Calculated properties

Task: estimate the r2SCAN meta-GGA result for Al5CuNi4 (space group C2/m) (remark: doubtful: it includes the strain energy of another functional's geometry).
Answer: formation energy referenced to the C2/m phases of AlCu and AlNi -28.43 meV/atom